DFT results

ordered Ti$_{1.5}$Hf$_{0.5}$Cu (P4/mmm, No. 123), on the lattice of Sc3HfCu2 by optPBE-vdW => net magnetization 0.23 Bohr magnetons per atom
Sb$_2$Se$_6$Sn$_3$ (P$\bar{3}$1m, No. 162) by LDA => elastic stiffness constant C$_{33}$ 94.35 GPa, elastic stiffness constant C$_{44}$ 28.78 GPa, VRH Poisson's ratio 0.305, longitudinal wave speed c$_L$ in a polycrystal 3.490 km/s, transverse elastic wave velocity in the polycrystal 1.849 km/s, Debye temperature from elastic constants 204.5 K
ordered SnTe$_{0.75}$Se$_{0.25}$ (C2, No. 5) by r2SCAN => E$_f$ -0.12 eV per atom
AgO$_2$Sc (P6$_3$/mmc, No. 194), at 8 GPa by PBEsol => volume 12.9 Å^3/atom